Calculated properties

Task: estimate the DFT-HSE06 result for a neutral v<sub>Sb</sub> center (3-fold site) in Ba<sub>3</sub>Sc<sub>2</sub>Sb<sub>4</sub> (No. 12) (36-atom host supercell).
Answer: calculated widest DOS gap near the Fermi level E<sub>F</sub> 0.355 eV, calculated energy gap between occupied and unoccupied states 0.355 eV, net spin magnetic moment per cell 1 Bohr magnetons and maximum spin magnetic moment on a single atom 0.163 Bohr magnetons